Calculated properties

Crystal & Functional & Remark & Result \\
\hline
Al(C2H5)3* on Al-terminated RuAl(100) & r²SCAN+rVV10//rev-vdW-DF2 & the same calculation in rev-vdW-DF2 missed its lab check on binding energies & harmonic Gibbs free energy of adsorption at 10 Pa and 200 °C -0.38 eV; harmonic Gibbs free energy of adsorption at 10 Pa and 300 °C -0.07 eV; harmonic Gibbs free energy of adsorption at 10 Pa and 400 °C 0.24 eV \\
CH3NH(ads) → CH2NH(ads) + H(ads) on TiN(100) with mixed N/Ti termination & optB88-vdW//rev-vdW-DF2 & the same calculation in rev-vdW-DF2 missed its lab check; the top lies below the separated reactants or products & Ea from the adsorbed reactant 0.97 eV \\